compound	system	theory	remark	mean bond length ⟨r⟩ of the stretching bonds [Å]	bond-parallel Cartesian force constant k_∥ between the two bonded atoms [eV/Å²]	participation of the named motion in the band [%]
α-cristobalite SiO2(101) with 4.9 single silanols per nm²	band of the C-C stretch of CH3 bonded to C (mixed with the C-C stretch of CH bonded to two C and Ru; the higher in wavenumber of 2 such; one mode per cell) at the reacting site after the step O-H* + Ru(EtCp)(dmpd) → O-Ru(dmpd)* + EtCpH (dmpd = 2,4-dimethylpentadienyl), 1.6 nm² cell	r²SCAN+rVV10	the product may have lower forms	1.503	19.8	44